unsupported 8-cation-layer HfO2 (-101) slab cleaved from the monoclinic P21/c phase, 1 O per face in a 35 Å² surface unit cell, each replaced with 2 F | r2SCAN+rVV10 (remark: not checked against measurements) | distance between cation planes 1 and 2, counting inward from the surface (average of top and bottom faces) 1.843 Å | distance between cation planes 2 and 3, counting inward from the surface (average of top and bottom faces) 2.048 Å | distance between cation planes 3 and 4, counting inward from the surface (average of top and bottom faces) 1.978 Å | distance between cation planes 4 and 5, counting inward from the surface (average of top and bottom faces) 1.970 Å
Si DB backed by three Si atoms near the Si(001)/Al2O3 interface, depth 0.6 Å in the Si, lower (001) face against Al2O3, interface 2 | TASK (remark: one site in one model; one charge is only metastable; the same calculation in HSE06 failed its lab check) | Fermi energy relative to the Si VBM at which charge states +1 and 0 are equally stable -0.40 eV
α-cristobalite SiO2(101) surface with 4.9 single silanol groups per nm², O atom (in C2H7O2Si; bonded to O and Si) of the adsorbed product of the step O-SiMe2(NMe2)* + H2O2 → O-SiMe2(OOH)* + HNMe2 (earlier: SiMe2(NMe2)2 binds at O-H and loses NMe2 as HNMe2), 0.61 nm⁻² coverage | r2SCAN+rVV10 (remark: the product may have lower forms) | internuclear distance of the oxygen-oxygen bond 1.46 Å | bond distance R(O–Si) 1.67 Å | z − z(top heavy atom of the adsorbate-free surface) 2.1 Å
gaseous RuBr3, name: ruthenium tribromide | ωB97X-D3(BJ) | zero-point vibrational energy 0.068 eV
non-crystalline InGaZnO4, In atom (bonded to 6 O at 2.11 to 2.28 Å), quenched, defect-free, sample ID 5 | r2SCAN meta-GGA (remark: such values missed their lab check, which had only other elements; a learned potential made the glass) | QCC C_Q for In-115 -148 MHz | quadrupolar asymmetry parameter ηQ 0.07
amorphous Al2O3 film surface with an areal OH density of 7.2/nm², reaction O-H* + GeCl4 → O-GeCl3* + HCl, at a gas pressure of 10 Pa, in a 1.11 nm² simulation cell | transition-state theory on optB88-vdW//r2SCAN+rVV10 (remark: not checked against measurements; one patch of a glass that a learned potential made; the slab has a lower form) | Ea,des of the gaseous product at 250 °C (Arrhenius) 0.37 eV | base-10 logarithm of the product desorption rate constant in s⁻¹ at 250 °C 10.8
beta-gallia, hydrogen-vacancy pair (H_i–Va_Ga), charge -2, at a 4-fold site of Ga, 4-fold site of Ga and a 4-fold site of Ga, C1 symmetry, atom: the defect's H, with 1 O as neighbours | r2SCAN meta-GGA | maximum eigenvalue of the atom's 3×3 on-site Hessian block (all other atoms frozen) 45.8 eV/Å² | intermediate principal value of the onsite force-constant tensor Φii (all other atoms clamped) 2.64 eV/Å² | smallest eigenvalue of the on-site force-constant matrix with all other atoms held fixed 1.57 eV/Å² | harmonic zero-point energy difference (H minus D) 88 meV
HF on pristine hexagonal wurtzite ZnO(10-10), coverage 0.75 per nm², reacted: split into F (on Zn) and H (on O), 1 F-H bond opened | r2SCAN+rVV10 (remark: not checked against measurements) | reactive adsorption energy E_ads vs. gas-phase adsorbate (more negative = stronger binding) -1.55 eV